First-principles data

orthorhombic MoO3(100) with a TiO2(112) (I4_1/amd) overlayer / r²SCAN+rVV10 with HSE06 band edges / band offset VBM(film) − VBM(substrate): 1.92 eV / band offset CBM(film) − CBM(substrate): 2.31 eV
Hf3Mo/a-HfO2 / r²SCAN with HSE06 band edges (remark: a learned potential made the glass; doubtful) / p-type SBH: 4.36 eV
junction between ZnTe and MgSe1−xTex (x = 0.4375) grown on ZnTe(110) / HSE06 with spin–orbit coupling / band offset CBM(second layer) − CBM(first layer): -0.114 eV / band offset VBM(first layer) − VBM(second layer): 1.01 eV / calculated energy gap of the first layer: 1.99 eV / calculated energy gap of the second layer: 2.88 eV
cubic ZnTe(110) on a cubic BaSnO3(100) substrate / r²SCAN+rVV10 / W_sep: 0.720 J m-2 / shortest interatomic distance across the interface: 2.01 Å / dipole-induced potential shift at the interface: 0.978 eV